First-principles data

Tl2HfSe3 (space group P21/m), (010) surface, 7.9 Å film
functional: r²SCAN
computed smallest direct gap: 2.296 eV

CsCu4Se3 (space group P4/mmm), neutral Se vacancy (VSe) (4-fold site), 32-atom simulation cell
functional: HSE
density of states within about 0.4 eV of the Fermi level: 0.238 states/eV per atom

Cu3Nb4 (space group Cmmm), Co-for-Cu substitution (CoCu), site fraction 1/12
functional: r²SCAN
lattice constant a: 4.947 Å
lattice constant b: 8.543 Å
lattice constant c: 5.012 Å
mean distance from the doped site to its 4 nearest neighbours: 2.462 Å
change in volume per atom: -0.446 %

HfV2B6 (space group P6/mmm), (10-10) surface, 9.1 Å film
functional: GGA-PBEsol
surface energy: 3.70 J/m²